With RPBE, we obtain for Mo (space group Im-3m, no. 229) (under (001)[100] shear, all other stress components relaxed) (remark: the same calculation in r2SCAN missed its lab check) a theoretical strength in shear τ_th (first local maximum of the Cauchy stress) of 20.0 GPa.